Calculated properties

* Rb₄KF₅ (001) surface [No. 87], 11.1 Å film: hybrid DFT (HSE06) mean distance to the nearest neighbour 2.748 Å, distance between the film's outermost nuclei 8.477 Å, shortest distance between two atoms 2.681 Å
* Rb2CoF4 [I4/mmm], (001) surface, 20.5 Å film: DFT (r2SCAN) mean distance to the nearest neighbour 2.265 Å, distance between the film's outermost nuclei 17.70 Å, shortest distance between two atoms 1.996 Å
* InAl2P3 [Cc], (010) surface, 5.9 Å film: hybrid DFT (HSE06) mean distance to the nearest neighbour 2.363 Å, distance between the film's outermost nuclei 4.240 Å, shortest distance between two atoms 2.306 Å
* Au₄In₂Sb (11-20) surface [No. 166], 9.0 Å film: DFT (PBEsol) mean distance to the nearest neighbour 2.738 Å, distance between the film's outermost nuclei 7.745 Å, shortest distance between two atoms 2.705 Å